First-principles data

ZrSSe, nanosheet by DFT (PBEsol) => formation energy from the elements -1.46 eV/atom
AsPS₃ (C2/m) by PBE+D3(BJ) => average nearest-neighbor distance at the 3-coordinate S site 2.411 Å
MnCoB2 (Pmn21), +1.2% uniaxial strain along [001] by CHGNet 0.3.0 (machine-learned potential) => volume per atom 8.1 Å3/atom
ordered SnS₁.₅Se₀.₅, nanosheet by DFT (PBEsol) => CBM effective mass 0.35 m₀
TiGe (F4̄3m), constrained to the PbGe lattice by SevenNet-l3i5 (machine-learned potential) => compression modulus 29 GPa
MgHgZnTe3 (Imm2), +2% uniaxial strain along [010] by DFT (PBEsol) => volume per atom 32.0 Å3/atom
Sr₃PbF₈ (C2/m) by PBE+D3 => volume per atom 17.1 Å3/atom
HfRu₂CaO₆ (R32) by SevenNet-l3i5 (machine-learned potential) => formation energy from the elements -1.85 eV/atom